HSE06 predicts that Ruddlesden-Popper Ba2ZrO4 in I4/mmm (+2% uniaxial strain along [001]) has a strong-absorption onset (α = 10 μm⁻¹) of 5.701 eV, a reflectance R at λ = 589 nm of 10.64 %, a n at 589 nm of 1.968, an extinction coefficient k at 589 nm of 0.000, a n at 193 nm of 2.663 and an extinction coefficient k at 193 nm of 0.587.
HSE06 gives LaHfSbO6 in #149 (-1% isotropic strain within the (11-20) plane) a strong-absorption onset (α = 10 μm⁻¹) of 6.149 eV, a reflectance R at λ = 589 nm of 9.139 %, a n at 589 nm of 1.867, an extinction coefficient k at 589 nm of 0.000, a n at 193 nm of 2.356 and an extinction coefficient k at 193 nm of 0.251.
HSE06 predicts that CdZnPbO4 in #10 (using the CdZnSnO4 cell parameters) has a strong-absorption onset (α = 10 μm⁻¹) of 3.163 eV, a reflectance R at λ = 589 nm of 15.65 %, a n at 589 nm of 2.309, an extinction coefficient k at 589 nm of 0.015, a n at 193 nm of 2.278 and an extinction coefficient k at 193 nm of 0.632.
mBJ gives VCoNiSi3 in #160 (+2.25% uniaxial deformation along [1-100]) a strong-absorption onset (α = 10 μm⁻¹) of 1.087 eV, a reflectance R at λ = 589 nm of 52.70 %, a n at 589 nm of 4.891, an extinction coefficient k at 589 nm of 2.580, a n at 193 nm of 1.601 and an extinction coefficient k at 193 nm of 2.592.